tetragonal KGaSiS4 (space group I-4, no. 82) by PBEsol+SOC → hole mass (harmonic mean over directions) 1.762 m_e